Q: What does DFT (r2SCAN) give for Fe6IrPt (space group P4/mmm, no. 123)?
A: The resistivity times mean free path along worst axis is 12.8 ×10⁻¹⁶ Ω m² and the spin polarisation of current is 65 %.

Task: estimate the r2SCAN+rVV10 shifted to the HSE06 gap result for C4H4N8 (space group P21/c, no. 14).
Answer: refractive index at long wavelengths 1.89, electronic permittivity 3.59, refractive index at 589 nm 1.99, birefringence at long wavelengths 0.774, birefringence at 589 nm 0.944 and onset of direct absorption at 1 per μm 3.46 eV